Simulation summary

| crystal | functional | remark | result |
|---|---|---|---|
| MAX-phase V₂GaC (0001)/cubic germanium (111) interface | r2SCAN+rVV10 | this method failed a lab check: work of separation | ideal work of separation (W_sep) 3.11 J m⁻² |
| orthorhombic copper germanium telluride (121)/tetragonal Mo₅Ge₃ (101) interface | r2SCAN+rVV10 | - | ideal work of separation (W_sep) 2.31 J m⁻²; shortest interatomic distance across the interface 2.59 Å; work function of the film minus that of the substrate -0.01 eV |
| orthorhombic AuSn₄ (010)/cubic TiW (100) [bcc (100)] interface | r2SCAN+rVV10 | - | ideal work of separation (W_sep) 3.04 J m⁻²; shortest interatomic distance across the interface 2.72 Å; work function of the film minus that of the substrate 0.39 eV |
| hexagonal titanium (101̄0)/monoclinic aluminum niobate (201̄) interface | r2SCAN+rVV10 | this method failed a lab check: work of separation | ideal work of separation (W_sep) 2.93 J m⁻² |
| 6H SiC(0001)B on Fd-3m CoCr2O4(111) | r2SCAN+rVV10 | - | ideal work of separation (W_sep) 3.35 J m⁻²; shortest interatomic distance across the interface 1.82 Å; interface dipole barrier 0.75 eV |
| Fd-3m Ca2Ta2O7(100) on I-4 Cu2ZnSnS4(001) | r2SCAN+rVV10 | - | ideal work of separation (W_sep) 1.91 J m⁻²; shortest interatomic distance across the interface 1.92 Å; interface dipole barrier 0.01 eV |
| orthorhombic ScAlN₂ (010) [wurtzite (10-10)]/silica (001) [I4̄2d] interface | r2SCAN+rVV10 | - | ideal work of separation (W_sep) 1.90 J m⁻²; shortest interatomic distance across the interface 1.72 Å; interface dipole barrier -3.26 eV |
| magnesium (0001)/layered boron nitride-structured boron nitride (0001) interface | r2SCAN+rVV10 | this method failed its lab check | separation work 0.23 J m⁻²; interfacial work of adhesion (bounded above by 2γ of the metal) 0.23 J m⁻²; wetting angle 131 ° |
| half-Heusler YNiSb (100)/orthorhombic barium titanate (100) interface | r2SCAN+rVV10 | - | ideal work of separation (W_sep) 1.63 J m⁻²; shortest interatomic distance across the interface 1.80 Å; interface dipole barrier -0.25 eV |
| antimony (0001)/corundum-structured alumina (011̄2) interface | r2SCAN+rVV10 | this method failed a lab check: a work of adhesion's change between two substrates | separation work 0.43 J m⁻²; interfacial work of adhesion (bounded above by 2γ of the metal) 0.43 J m⁻²; wetting angle 65 ° |
| CsCl-type SmRh (110)/cubic rubidium hydride (110) interface | r2SCAN+rVV10 | this method failed a lab check: work of separation | ideal work of separation (W_sep) 0.87 J m⁻² |
| gallium selenide (0001) [P6₃/mmc]/trigonal MgAl₂C₂ (0001) interface | r2SCAN+rVV10 | - | ideal work of separation (W_sep) 0.32 J m⁻²; shortest interatomic distance across the interface 3.21 Å; interface dipole barrier 0.16 eV |
| P63/mmc Ti2AlN(0001) on Ia-3 Dy2O3(110) | r2SCAN+rVV10 | this method failed a lab check: work of separation | ideal work of separation (W_sep) 1.87 J m⁻² |
| P4/nmm PrOI(001) on P213 ZrOS(100) | r2SCAN+rVV10 | - | ideal work of separation (W_sep) 0.49 J m⁻²; shortest interatomic distance across the interface 3.06 Å; interface dipole barrier -0.82 eV |
| fcc cobalt (100)/cubic strontium titanate (100) interface | r2SCAN+rVV10 | this method failed a lab check: work of separation | ideal work of separation (W_sep) 1.92 J m⁻² |
| orthorhombic barium titanate (010)/orthorhombic molybdenum trioxide (100) interface | r2SCAN+rVV10 | - | ideal work of separation (W_sep) 0.33 J m⁻²; shortest interatomic distance across the interface 2.76 Å; interface dipole barrier -0.37 eV |
| platinum (001)/polar orthorhombic hafnia-structured zirconia (100) interface | r2SCAN+rVV10 | this method failed a lab check: a work of adhesion's change between two substrates | separation work 1.43 J m⁻²; interfacial work of adhesion (bounded above by 2γ of the metal) 1.43 J m⁻²; wetting angle 115 ° |
| rock-salt thorium monoselenide (100)/hexagonal hafnium (101̄1) interface | r2SCAN+rVV10 | - | ideal work of separation (W_sep) 2.16 J m⁻²; shortest interatomic distance across the interface 2.80 Å; work function of the film minus that of the substrate -1.36 eV |
| cubic boron phosphide (110)/tetragonal hafnium oxide (100) interface | r2SCAN+rVV10 | - | ideal work of separation (W_sep) 1.24 J m⁻²; shortest interatomic distance across the interface 1.42 Å; interface dipole barrier 2.51 eV |
| Im-3m Ta(110) on P21/m ZrSe3(001) | r2SCAN+rVV10 | this method failed a lab check: work of separation | ideal work of separation (W_sep) 3.24 J m⁻² |
| monoclinic Bi₂Se₃O₁₀ (100)/orthorhombic SrCaGe (001) interface | r2SCAN+rVV10 | - | ideal work of separation (W_sep) 1.29 J m⁻²; shortest interatomic distance across the interface 1.93 Å; interface dipole barrier 2.95 eV |
| rhombohedral diyttrium carbide (101̄4)/η′-Cu₆Sn₅ (001) interface | r2SCAN+rVV10 | - | ideal work of separation (W_sep) 2.16 J m⁻²; shortest interatomic distance across the interface 2.00 Å; work function of the film minus that of the substrate -1.59 eV |
| magnesium (0001)/Si-terminated trimolybdenum silicide (110) interface | r2SCAN+rVV10 | - | separation work 2.00 J m⁻²; interfacial work of adhesion (bounded above by 2γ of the metal) 1.33 J m⁻²; wetting angle 0 °; separation between the metal and substrate slabs 1.81 Å |
| titanium aluminide (101)/molybdenum dioxide (1̄01) interface | r2SCAN+rVV10 | this method failed its lab check | separation work 3.54 J m⁻²; interfacial work of adhesion (bounded above by 2γ of the metal) 3.54 J m⁻²; wetting angle 43 ° |
| tungsten (110)/aluminum nitride (101̄0) interface | r2SCAN+rVV10 | this method failed its lab check | separation work 3.16 J m⁻²; interfacial work of adhesion (bounded above by 2γ of the metal) 3.16 J m⁻²; wetting angle 101 ° |
| rhombohedral titanium(III) oxide (0001)/tetragonal tungsten disilicide (110) interface | r2SCAN+rVV10 | - | ideal work of separation (W_sep) 2.02 J m⁻²; shortest interatomic distance across the interface 2.53 Å; work function of the film minus that of the substrate -0.71 eV |
| β-TeO₃ (101̄1)/cubic ruthenium monosilicide (100) interface | r2SCAN+rVV10 | - | ideal work of separation (W_sep) 3.93 J m⁻²; shortest interatomic distance across the interface 1.63 Å; interface dipole barrier 1.18 eV |
| hexagonal chromium aluminum carbide (101̄0)/rhombohedral barium titanate (112̄0) interface | r2SCAN+rVV10 | this method failed a lab check: work of separation | ideal work of separation (W_sep) 1.08 J m⁻² |
| tetragonal iron platinum (100)/orthorhombic silver(III) oxide (110) interface | r2SCAN+rVV10 | this method failed a lab check: work of separation | ideal work of separation (W_sep) 5.31 J m⁻² |
| P63/mmc Dy(0001) on Im-3m Mo(110) | r2SCAN+rVV10 | - | ideal work of separation (W_sep) 3.56 J m⁻²; shortest interatomic distance across the interface 2.77 Å; work function of the film minus that of the substrate -1.32 eV |
| fcc copper (100)/hafnium oxide (010) [Pbca] interface | r2SCAN+rVV10 | this method failed a lab check: work of separation | ideal work of separation (W_sep) 1.52 J m⁻² |
| tetragonal copper dialuminide (211)/monoclinic yttrium oxyorthogermanate (201̄) interface | r2SCAN+rVV10 | this method failed a lab check: work of separation | ideal work of separation (W_sep) 1.19 J m⁻² |